DFT-r2SCAN gives BaZn₂AlSi (space group I4mm, no. 107) a colour parameter L* of 76, a CIE 1976 a* coordinate of 1, a color parameter b* of -4 and a C*ab of 4.
DFT-r2SCAN gives MgAg₆Al₂ (space group P4₂/mnm, no. 136) a colour parameter L* of 86, a CIE 1976 a* coordinate of -2, a color parameter b* of 1 and a C*ab of 2.